Calculated properties

Formula, Symmetry, System, Method, Remark, Result
ordered Hf0.5Zr0.5C, No. 164, "neutral missing C atom (V_{C}) (next to 6 Zr), 36-atom cell, from the pure elements", HSE06 hybrid DFT, doubtful: it includes the strain energy of another functional's geometry, ΔEf 0.67 eV
IrAl3, No. 63, "(001) slab, 12.7 Å film", DFT-LDA, -, work function 4.14 eV
K2TlBr3, No. 71, "(010) slab, 16.3 Å film", SCAN, -, electron affinity (EA) 1.82 eV
LaPdGeN, P4/nmm, "(100) surface, 5.9 Å film", EV93, -, work function 2.62 eV